Computed values

| Compound | Symmetry | Case | Method | ΔE<sub>sub</sub> [eV] |
|---|---|---|---|---|
| CaO<sub>4</sub>W | C2/c, #15 | vanadium dopant on a W site, substituted fraction x = 1/4 | DFT-PBEsol | 1.77 |